Calculated properties

Within r2SCAN, Ba3Pd7Sn2 [R-3m] is found to have a reflectivity at 450 nm of 48 %, a reflectivity at 550 nm of 52 %, a reflectivity at 633 nm of 51 % and a reflectivity at 650 nm of 52 %.

Within r2SCAN, Sr2Pd4ZnIn3 [P-4m2] is found to have a reflectivity at 450 nm of 47 %, a reflectivity at 550 nm of 70 %, a reflectivity at 633 nm of 71 % and a reflectivity at 650 nm of 71 %.

Ti3Al5 [Cmmm] was studied in r2SCAN, where its reflectivity at 450 nm equals 51 %, its reflectivity at 550 nm equals 52 %, its reflectivity at 633 nm equals 55 % and its reflectivity at 650 nm equals 55 %.

Y2Rh4ZnGa3 [P-4m2] was studied in r2SCAN, where its reflectivity at 450 nm equals 58 %, its reflectivity at 550 nm equals 55 %, its reflectivity at 633 nm equals 56 % and its reflectivity at 650 nm equals 57 %.

Within r2SCAN, TaNbMoMn [F-43m] is found to have a reflectivity at 450 nm of 60 %, a reflectivity at 550 nm of 56 %, a reflectivity at 633 nm of 54 % and a reflectivity at 650 nm of 54 %.

Zr2NiPdCu2Al2 [P-4m2] was studied in r2SCAN, where its reflectivity at 450 nm equals 43 %, its reflectivity at 550 nm equals 40 %, its reflectivity at 633 nm equals 45 % and its reflectivity at 650 nm equals 48 %.

Sc2MnSi2 [P4/mbm] was studied in r2SCAN, where its reflectivity at 450 nm equals 44 %, its reflectivity at 550 nm equals 45 %, its reflectivity at 633 nm equals 43 % and its reflectivity at 650 nm equals 43 %.

Mn5Sb [Cmmm] was studied in r2SCAN, where its reflectivity at 450 nm equals 46 %, its reflectivity at 550 nm equals 46 %, its reflectivity at 633 nm equals 48 % and its reflectivity at 650 nm equals 48 %.

Ti3Rh4Au [P4/mmm] was studied in r2SCAN, where its reflectivity at 450 nm equals 59 %, its reflectivity at 550 nm equals 56 %, its reflectivity at 633 nm equals 59 % and its reflectivity at 650 nm equals 59 %.

BaMgSnSb2 [Cmc2_1] was studied in r2SCAN+rVV10, where its reflectivity at 450 nm equals 49 %, its reflectivity at 550 nm equals 45 %, its reflectivity at 633 nm equals 48 % and its reflectivity at 650 nm equals 48 %.

Within r2SCAN, Ba2Au2Sn3 [Cmcm] is found to have a reflectivity at 450 nm of 49 %, a reflectivity at 550 nm of 55 %, a reflectivity at 633 nm of 51 % and a reflectivity at 650 nm of 50 %.

Within r2SCAN, ZrPd2In2 [Pmmn] is found to have a reflectivity at 450 nm of 46 %, a reflectivity at 550 nm of 51 %, a reflectivity at 633 nm of 56 % and a reflectivity at 650 nm of 58 %.

Sc2Pt4InSi [Amm2] was studied in r2SCAN, where its reflectivity at 450 nm equals 42 %, its reflectivity at 550 nm equals 48 %, its reflectivity at 633 nm equals 49 % and its reflectivity at 650 nm equals 49 %.

BaPt2ZnSn [I-4m2] was studied in r2SCAN, where its reflectivity at 450 nm equals 46 %, its reflectivity at 550 nm equals 50 %, its reflectivity at 633 nm equals 57 % and its reflectivity at 650 nm equals 58 %.

Within r2SCAN, ZrRuPtZn [F-43m] is found to have a reflectivity at 450 nm of 48 %, a reflectivity at 550 nm of 45 %, a reflectivity at 633 nm of 45 % and a reflectivity at 650 nm of 47 %.

BaCuAuSn2 [I-4m2] was studied in r2SCAN, where its reflectivity at 450 nm equals 53 %, its reflectivity at 550 nm equals 50 %, its reflectivity at 633 nm equals 46 % and its reflectivity at 650 nm equals 46 %.

Within r2SCAN, Ca2Au7Zn [P-4m2] is found to have a reflectivity at 450 nm of 44 %, a reflectivity at 550 nm of 58 %, a reflectivity at 633 nm of 63 % and a reflectivity at 650 nm of 64 %.

Within r2SCAN, TaNb6Rh2 [C2/m] is found to have a reflectivity at 450 nm of 59 %, a reflectivity at 550 nm of 68 %, a reflectivity at 633 nm of 71 % and a reflectivity at 650 nm of 71 %.

Within r2SCAN, MgZr3N [C2/m] is found to have a reflectivity at 450 nm of 51 %, a reflectivity at 550 nm of 53 %, a reflectivity at 633 nm of 54 % and a reflectivity at 650 nm of 54 %.

Within r2SCAN, La2Rh3IrGa4 [P-4m2] is found to have a reflectivity at 450 nm of 49 %, a reflectivity at 550 nm of 54 %, a reflectivity at 633 nm of 54 % and a reflectivity at 650 nm of 54 %.

Within r2SCAN, Mg3TiPt12 [P4/mmm] is found to have a reflectivity at 450 nm of 64 %, a reflectivity at 550 nm of 66 %, a reflectivity at 633 nm of 67 % and a reflectivity at 650 nm of 67 %.

La2Pt4Ga3Bi [P-4m2] was studied in r2SCAN, where its reflectivity at 450 nm equals 42 %, its reflectivity at 550 nm equals 52 %, its reflectivity at 633 nm equals 61 % and its reflectivity at 650 nm equals 63 %.

NpSi [Cmcm] was studied in r2SCAN, where its reflectivity at 450 nm equals 46 %, its reflectivity at 550 nm equals 45 %, its reflectivity at 633 nm equals 46 % and its reflectivity at 650 nm equals 46 %.

Ti3CuAl2C [Fd-3m] was studied in r2SCAN, where its reflectivity at 450 nm equals 47 %, its reflectivity at 550 nm equals 53 %, its reflectivity at 633 nm equals 53 % and its reflectivity at 650 nm equals 53 %.

Sc2Ga8Al [P4/mmm] was studied in r2SCAN, where its reflectivity at 450 nm equals 71 %, its reflectivity at 550 nm equals 72 %, its reflectivity at 633 nm equals 72 % and its reflectivity at 650 nm equals 72 %.

Within r2SCAN+rVV10, wurtzite HgS is found to have a reflectivity at 450 nm of 27 %, a reflectivity at 550 nm of 25 %, a reflectivity at 633 nm of 24 % and a reflectivity at 650 nm of 24 %.

SrPdSn [P-62m] was studied in r2SCAN, where its reflectivity at 450 nm equals 43 %, its reflectivity at 550 nm equals 53 %, its reflectivity at 633 nm equals 53 % and its reflectivity at 650 nm equals 51 %.

Within r2SCAN, ZrTi3Ru2 [P4/mmm] is found to have a reflectivity at 450 nm of 58 %, a reflectivity at 550 nm of 56 %, a reflectivity at 633 nm of 59 % and a reflectivity at 650 nm of 59 %.

Within r2SCAN, CoZn4 [I4/mmm] is found to have a reflectivity at 450 nm of 63 %, a reflectivity at 550 nm of 60 %, a reflectivity at 633 nm of 60 % and a reflectivity at 650 nm of 61 %.

La2Zn4SnGe3 [P-4m2] was studied in r2SCAN, where its reflectivity at 450 nm equals 58 %, its reflectivity at 550 nm equals 60 %, its reflectivity at 633 nm equals 60 % and its reflectivity at 650 nm equals 61 %.

Sc2RhCu [Pmma] was studied in r2SCAN, where its reflectivity at 450 nm equals 31 %, its reflectivity at 550 nm equals 44 %, its reflectivity at 633 nm equals 57 % and its reflectivity at 650 nm equals 60 %.

Ca4Au [Fdd2] was studied in r2SCAN, where its reflectivity at 450 nm equals 67 %, its reflectivity at 550 nm equals 71 %, its reflectivity at 633 nm equals 76 % and its reflectivity at 650 nm equals 77 %.